Computed values

Compound & Space group & Case & Theory & Remark & WF [eV] \\
\hline
Mo2WSi6 & - & (001)-cut slab, ~10 Å thick ({100} of the parent tetragonal lattice), outermost Mo replaced by Ta & GGA-PBEsol & - & 4.9 \\
WMoSe2Te2 & Pmn21 & sheet, 3 layers & r2SCAN+D3(BJ) & doubtful & 4.5 \\